Simulation summary

harmonic transition-state theory on rev-vdW-DF2 gives the surface reaction MoO(NH$_{2}$)Cl(ads) → MoO(HCl)(NH)(ads) on Mo/N-terminated β-Mo$_{2}$N(001) (remark: this method missed its lab check on barriers) a log10 k$_{f}$(200 °C) in s⁻¹ of -16.1, a log10 k$_{f}$(300 °C) in s⁻¹ of -10.8, a log10 k$_{f}$(400 °C) in s⁻¹ of -7.0 and a log10 of the reverse rate constant in s⁻¹ at 300 °C of 3.0.

rev-vdW-DF2//r²SCAN+rVV10 predicts that the reaction [C2F3O2]* + Ru(EtCp)2 → EtCp* + [C2F3O2]Ru(EtCp) (Ru(EtCp)2 = bis(ethylcyclopentadienyl)ruthenium) at a full inhibitor layer of CF3COOH (bound by CF3COOH + OH* → C2O2F3* + H2O; 3.4 per nm²) on amorphous SiO$_{2}$ film surface with an areal OH density of 4.1/nm² (A = 1.45 nm² per cell) (remark: not checked against measurements; from a constrained structure, not a true saddle; one patch of a glass that a learned potential made; the slab has a lower form) has an energy of the transition state with respect to the separated reactants of 2.66 eV.

r²SCAN+rVV10 gives (Sc_Al, V_N) defect pair at the 180° domain wall parallel to (10$\bar{1}$0) in hexagonal wurtzite AlN (IDB* (zigzag) domain wall, defect charge +1, positions (0.333, 0.667, 0) and (0.667, 0.333, 0) in units of the non-polar parent lattice vectors, 93 Å² of wall per defect) a minimum Sc bond length at the lowest-energy domain-wall site of 2.00 Å, a net Bader charge of Sc at its preferred position at the wall of 1.80 e, a shortest Sc bond length in the preferred domain of 2.01 Å and a Sc Bader charge in the more stable domain of 1.79 e.

rev-vdW-DF2 predicts that the CCHCHCCHCHCH$_{2}$CO/Rh(211) adsorption system (remark: this method missed its lab check) has a formation energy relative to CH$_{4}$(g), H$_{2}$O(g) and H$_{2}$(g) of 7.07 eV.

r²SCAN + T-matrix and Boltzmann transport predicts that a Fe-for-Si substitution in 4H-SiC (P6$_{3}$mc, hexagonal) (4H phase, 1×10²⁰ defects/cm³ on Si h sites, -1 charge state, spin moment 5 μ$_{B}$ each, excluding scattering by free carriers, isotropic average) (remark: this method missed its lab check on dopants that give free carriers; the defect's scattering is probably a little low; leaves out scattering by the defect's spin or reorientation) has a k$_{L}$ (T = 300 K, boundary scattering length 20 nm) of 25.3 W/m-K, a k$_{L}$ (T = 300 K, boundary scattering length 100 nm) of 54.7 W/m-K and a k$_{L}$ (T = 300 K, boundary scattering length 1000 nm) of 107 W/m-K.

HSE06-D3(BJ) gives the band of the bend of OH bonded to two Al (the 2nd highest in wavenumber of 4 such; 2 modes per cell) at the reacting site before the step O-H* + SiMe3Cl → O-SiMe3* + HCl on hydroxylated (0001) surface of α-Al$_{2}$O$_{3}$ at a bridging OH coverage of 15.3 nm⁻² (in-plane cell area of 1.4 nm²) (remark: not checked against measurements) an infrared intensity per cell for polarization perpendicular to the surface of 19 km/mol.

LAK on r²SCAN geometries predicts that a Zn atom (neighbours O at 1.85, 1.96, 2.09 and 2.13 Å; nearest metal Zn at 2.80 Å; 5.38 Å from the defect) at an O vacancy (charge +1; the missing O was bonded to 4 Zn; nearest metals Zn at 1.8 Å, Zn at 1.9 Å, Zn at 2.0 Å, Zn at 2.4 Å and Zn at 3.1 Å) in amorphous Ga-Zn oxide (Ga:Zn = 1:5) (remark: not checked against measurements; a learned potential made the glass; the isotropic part lacks core polarization; this form is never the stable one in HSE06) has a zinc-67 isotropic hyperfine constant of 11.0 MHz, a smallest-magnitude ⁶⁷Zn A-tensor principal component of 10.2 MHz, a ⁶⁷Zn hyperfine principal value (intermediate in magnitude) of 10.5 MHz and a ⁶⁷Zn hyperfine principal value (largest in magnitude) of 12.4 MHz.

harmonic transition-state theory on RPBE//rev-vdW-DF2 predicts that the reaction Ir(C2H4)2(Cp)* + O* → Ir(C2H4)2* + cyclo[CH(O)CHCHCHCH]* on Ir(211) (remark: only an estimate, as no saddle converged) has a log10 of the forward rate coefficient in s⁻¹ per surface site at 200 °C, for unit coverages of the reactants of 9.3, a log10 of the forward rate coefficient in s⁻¹ per surface site at 300 °C, for unit coverages of the reactants of 10.4, a log10 of the forward rate coefficient in s⁻¹ per surface site at 400 °C, for unit coverages of the reactants of 11.3 and a common logarithm of the rate constant of the back reaction in s⁻¹ per site, at 300 °C and unit coverages of -3.7.